| formula | system | theory | remark | result |
|---|---|---|---|---|
| bare GaN(10-10) | ordered monolayer of the phosphonic acid C10H6F17O3P (R-PO(OH)2 → RPO3H* + H*, R = 1H,1H,2H,2H-perfluorodecyl, H* on a surface anion) | r²SCAN+rVV10 on rev-vdW-DF2 geometries | this kind of calculation missed its lab check; at one density or more, protons moved, so the layer isn't quite the equation's product | optimal packing density among 2.03, 2.43 and 3.04 (lowest energy per molecule) 3.04 molecules/nm² |
| InSb (F-43m) with B replacing 3.12% of the In atoms (4.5×10²⁰ cm⁻³) | periodic dopant array, charge state q = 0, cell fixed to the undoped r2SCAN+rVV10 lattice, no SOC | TASK on r²SCAN geometries | the same calculation in HSE06 missed its lab check | calculated doping-induced band gap change between the host-like band edges -0.179 eV |
| Si vacancy with added H near the interface of Si4O5N2 on Si(001) | z = 1.0 Å into Si, with z = 0 at interface 1 | r²SCAN | one site in one model; one charge is only metastable; the passivant doesn't stay bonded at the defect; the defect moves or rebonds away from this site; the same calculation in HSE06 missed its lab check | Et − Ev (+2/+1), Si -1.68 eV |
| α-cristobalite SiO2(101) with 4.9 single silanols per nm² | band of the bend of OH bonded to Si (mixed with the Si-O stretch of OH bonded to Si; bend of OH bonded to B; the highest in wavenumber of 3 such; 2 modes per cell) at the reacting site before the step B-O-H* + HfCl4 → B-O-HfCl3* + HCl (earlier: BCl3 binds at O-H and loses Cl as HCl, then H2O replaces the grafted group's Cl with OH, releasing HCl (twice)), 1.6 nm² cell | r²SCAN+rVV10 | such values missed their lab check in r2SCAN+rVV10 | harmonic frequency ω of the band's lowest-frequency mode 992 1/cm; maximum harmonic wavenumber among the band's modes 997 1/cm |
| reactant complex (RC) of the protolysis GeCl4(g) + HN(CH3)2(g) → GeCl3N(CH3)2(g) + HCl(g) | spin multiplicity 1 | ωB97M-V//ωB97X-D3(BJ) | not checked against measurements | relative enthalpy ΔH at 298 K (isolated reactants taken as zero) -36.2 kJ mol⁻¹ |
| a bilayer of α-In2Se3-type Ga2S3 (fourfold side down) sliding from AbBcA BcCaB to AbBcA CaAbC stacking | sites lettered from the bottom, anions in capitals | rev-vdW-DF2 | not checked against measurements; this method probably binds layers somewhat too strongly | interlayer binding energy (in AbBcA BcCaB stacking) 16.73 meV/Å² |
| tetragonal (P42/nmc) ZrO2 with Tb on 12.5% of the cation sites and compensating vacancies on 3.12% of the O sites | stress-free, one quasi-random Zr28Tb4O62 cell | r²SCAN | the same calculation in r2SCAN+rVV10 missed its lab check; a more distorted form of the stress-free polar phase is lower | energy relative to the polar o-phase (Pca2_1) -44.5 meV per formula unit |
| bare AlN(10-10) | ordered monolayer of the phosphonic acid C12H27O3P (R-PO(OH)2 → RPO3H* + H*, R = dodecyl, H* on a surface anion), 3.24 molecules per nm², 1 per cell | optB88-vdW on rev-vdW-DF2 geometries | not checked against measurements; protons moved, so the layer isn't quite the equation's product | per-molecule reaction energy ΔEr (from the uncoated surface and gaseous reactant, ΔEr < 0 favorable) -7.97 eV |
| zinc blende BeO with Mg on 41.7% of the cation sites | stress-free, one quasi-random Be28Mg20O48 cell | LDA | not checked against measurements | energy difference from the wurtzite phase, E − E_wurtzite 30.4 meV per formula unit |
| borophosphosilicate glass with three B and two P to 14 Si (modelled as Si28B6P4O75) | reaction P-O + H2S → P-SH + H-O of one molecule with one P-O bond, at one 1.57 Å bond picked for a low transition state and for a low product, with the attacked P bonded to 4 O, and the leaving O to 1 P and 1 Si at an angle of 151° to the bond | r²SCAN+rVV10 | this method missed its lab check on reaction energies; the glass is a bond-switching model | Gibbs energy of reaction ΔrG (25 °C, all partial pressures 1 bar) 0.52 eV; Gibbs energy of reaction ΔrG (400 °C, all partial pressures 1 bar) 1.14 eV; Gibbs energy of reaction ΔrG (900 °C, all partial pressures 1 bar) 1.92 eV |
| O loss from MoOCl4* to form MoCl4* and O* on the Si-terminated (112) facet of tetragonal-phase MoSi2 already carrying 16.9 Si adatoms per nm² | cell cross-section 1.24 nm^2 | optB88-vdW//rev-vdW-DF2 | the same calculation in rev-vdW-DF2 missed its lab check on clean surfaces' barriers; the layer has a lower arrangement that the search missed; the surface itself rearranges; counts from the reactant's rearranged layer; only an estimate, as no saddle converged; the clean surface's value is doubtful | transition-state destabilization relative to the clean surface, both energies referenced to the gas (positive = less stable) 0.05 eV |
| aluminum and vanadium co-doped HfO2, monoclinic P21/c polymorph, 3.12% and 3.12% of cation sites respectively | σ = 0, single SQS configuration, Hf30AlVO64 | r²SCAN+rVV10 | not checked against measurements | energy relative to the polar o-phase (Pca2_1) -46.4 meV per formula unit |